First-principles data

Crystal  Symmetry  System  Method  Remark  Result
(11-20)-oriented trigonal TlMnAs3S6 surface  P31c  S-terminated, with As, S, S (out of AsS), As and TlMnS beneath, from the bulk band edges  HSE06 hybrid DFT  -  IP 6.28 eV
CuSbS2  Pnma  -  HSE06 hybrid DFT  -  computed single-layer band gap 1.79 eV
tetragonal BaZn2Al2 intermetallic  I4/mmm  (001)-oriented surface, terminated by half a layer of Ba, with Zn beneath  r2SCAN meta-GGA  -  mean in-plane tensile surface stress 0.4 N/m
orthorhombic Mg2(BO3)F  Pnma  Mg vacancy, Wyckoff 4c, x = 0.13, y = 0.25, z = 0.57  r2SCAN with HSE06 band edges  further charges may be stable  zero-phonon energy for electron capture at a centre of charge -1 3.72 eV; reorganization energy for electron capture by the q = -1 defect 1.34 eV; mean phonon energy of the q → q − 1 electron-capture transition with q = -1 94 meV; Huang–Rhys factor S (lower bound, electron capture, q = -1) 14.3; classical barrier for electron capture by multiphonon emission at a center of charge -1 1.06 eV; luminescence peak if a centre of charge -1 captures an electron radiatively 2.38 eV
monoclinic AgGaTeSe  Cc  interstitial H atom, at the chemical potential limit most favorable to the defect  r2SCAN+rVV10 with HSE06 band edges  -  formation energy E_f of the defect with charge +1 for a Fermi level at the top of the valence band 1.06 eV; formation energy E_f of the defect with charge -1 for a Fermi level at the top of the valence band 2.67 eV
La1.75Gd0.25O3  P-3m1  random alloy  r2SCAN meta-GGA  -  mean first-shell distance R for La–O pairs 2.53 Å; mean first-shell distance R for Gd–O pairs 2.46 Å
CaCrO4  I41/amd  Y on Ca's site, in the growth that favours it most  r2SCAN with HSE06 band edges  further charges may be stable; Its formation energy is below zero at every Fermi level, so either the crystal takes up this defect in bulk, or a competing phase that would limit it isn't listed  formation energy E_f of the defect with charge +1 for a Fermi level at the top of the valence band -2.83 eV; formation energy E_f of the defect with charge 0 for a Fermi level at the top of the valence band -0.26 eV
orthorhombic SrCaMgSbAs  Cmc21  substitutional Er on the Ca site  HSE06 hybrid DFT  4f levels left out  transition level ε(1+/0) measured from the VBM 1.54 eV; transition level ε(1+/0) measured down from the CBM 0.02 eV
TiAs  P63/mmc  neutral As vacancy, site 2a at 0 0 0, As-rich  r2SCAN meta-GGA  -  unrelaxed formation energy E_f 3.90 eV; total magnetic moment change ΔM 0.0 Bohr magnetons
monoclinic indium gallium fluoride In2GaF5  C2/c  self-trapped hole  r2SCAN+rVV10  -  trapping energy 0.69 eV; trap level above the valence band edge 1.92 eV; distortion energy E_dist 1.23 eV; hopping barrier 0.27 eV
monoclinic P2Te2O9  Cc  interstitial H atom  r2SCAN with HSE06 band edges  -  transition level ε(1+/1−) measured from the VBM 3.61 eV; transition level ε(1+/1−) measured down from the CBM 1.46 eV
gallium arsenide GaAs  -  complex formed by substitutional O on the As site and an interstitial H atom  r2SCAN meta-GGA  -  metastable transition level ε(2+/1+) measured from the VBM 0.27 eV; metastable transition level ε(1+/0) measured from the VBM -0.08 eV